Simulation summary

At the TM level, TiRh2Si (I4/mmm) (remark: doubtful: it includes the strain energy of another functional's geometry) shows a heat of formation of -0.96 eV/atom.
At the r2SCAN+SOC level, Y2Te3 (Fddd) (remark: doubtful: it includes the strain energy of another functional's geometry) shows a heat of formation of -1.70 eV/atom.
According to DFT (PBEsol), ZrTi6Ge4 (R-3m) has a heat of formation of -0.69 eV/atom.
According to r2SCAN+D3(BJ), Sn4PtS8Se2 (P3m1) has a heat of formation of -0.55 eV/atom.
According to PET-OMat-S (machine-learned potential), Rb2YScS4 (P-3m1) has a heat of formation of -1.79 eV/atom.
At the DFT-LDA level, LaNiPt3Ga6 (P-6m2) (remark: doubtful: it includes the strain energy of another functional's geometry) shows a heat of formation of -0.73 eV/atom.
According to BEEF-vdW, Ti6CSb2 (Fm-3m) (remark: doubtful: it includes the strain energy of another functional's geometry) has a heat of formation of -0.47 eV/atom.
At the DFT (PBEsol) level, TiRhAs (P-62m) shows a heat of formation of -0.90 eV/atom.
According to vdW-DF-cx, Y3NbRu4 (P4/mmm) (remark: doubtful: it includes the strain energy of another functional's geometry) has a heat of formation of -0.32 eV/atom.
At the r2SCAN meta-GGA level, La6Mn2InGaS14 (P3) (remark: not the ground state) shows a heat of formation of -1.97 eV/atom.
At the HSE06 hybrid DFT level, MgAuCu2 (I4/mmm) shows a heat of formation of -0.25 eV/atom.
At the r2SCAN-L level, Au2ZnAl2 (Pmmn) (remark: doubtful: it includes the strain energy of another functional's geometry) shows a heat of formation of -0.29 eV/atom.
At the DFT (PBEsol) level, Y2VAsO8 (I-4m2) shows a heat of formation of -2.80 eV/atom.
At the mBEEF level, TiTa2NbC4 (I-4m2) (remark: doubtful: it includes the strain energy of another functional's geometry) shows a heat of formation of -0.71 eV/atom.
According to r2SCAN+D4, AgCuIn2S4 (I-42m) (remark: doubtful: it includes the strain energy of another functional's geometry) has a heat of formation of -0.64 eV/atom.
At the r2SCAN+D3(BJ)-ATM+SOC level, InSbSTe2 (Pm) (remark: doubtful: it includes the strain energy of another functional's geometry) shows a heat of formation of -0.34 eV/atom.
At the HSE06 hybrid DFT level, FrRhF6 (R-3) shows a heat of formation of -1.93 eV/atom.
According to HSE06 hybrid DFT, Hg3Zn4Te7 (Cm) (remark: doubtful: it includes the strain energy of another functional's geometry) has a heat of formation of -0.46 eV/atom.
At the mBEEF level, V12AsP3 (Fm-3) (remark: doubtful: it includes the strain energy of another functional's geometry) shows a heat of formation of -0.63 eV/atom.
At the DFT (PBEsol) level, NbPtGe (P-6m2) shows a heat of formation of -0.54 eV/atom.
According to MS-PBEl, Ga2SiSe (I-42d) has a heat of formation of -0.19 eV/atom.
According to GAM, SrRh2Ga2 (Fddd) (remark: doubtful: it relaxed to a cell whose proportions differ from the given one's by over 8%) has a heat of formation of -0.50 eV/atom.
At the r2SCAN meta-GGA level, PbCd3SnTe5 (Cm) shows a heat of formation of -0.39 eV/atom.
At the vdW-DF3-opt2 level, an atomically thin sheet of GeSeTe (C2/m) (1 layer) (remark: doubtful: it includes the strain energy of another functional's geometry) shows a heat of formation of 0.00 eV/atom.
At the r2SCAN+D3(BJ) level, Ba3Ru2O7 (I4/mmm) (remark: doubtful: it includes the strain energy of another functional's geometry) shows a heat of formation of -2.23 eV/atom.
According to SevenNet-l3i5 (machine-learned potential), Pu4SO3F4 (I-42m) has a heat of formation of -3.17 eV/atom.
At the MS-PBEl level, Ca3RhCu (P21/m) (remark: doubtful: it includes the strain energy of another functional's geometry) shows a heat of formation of -0.15 eV/atom.
According to r2SCAN+SOC, Ti4MoBi (C2/m) (remark: doubtful: it includes the strain energy of another functional's geometry) has a heat of formation of -0.12 eV/atom.
According to PET-OMat-S (machine-learned potential), Cs2GeBr5I (I4mm) has a heat of formation of -1.22 eV/atom.
At the r2SCAN meta-GGA level, TaTiCo4Al10 (C2/m) shows a heat of formation of -0.13 eV/atom.
According to SevenNet-l3i5 (machine-learned potential), BeZn4Te5 (I-4) has a heat of formation of -0.46 eV/atom.
At the DFT (PBEsol) level, SrCaAg2F8 (I422) shows a heat of formation of -2.52 eV/atom.